First-principles data

| compound | space group | system | theory | κ_ph ∥ c (300 K, BTE, r2SCAN) [W m-1 K-1] |
|---|---|---|---|---|
| Li2SiO3 | Cmc21 | temperature: 300 | r2SCAN meta-GGA | 15.78 |
| rhombohedral SrOs3PtSb12 | R-3 | temperature: 300 | r2SCAN meta-GGA | 5.71 |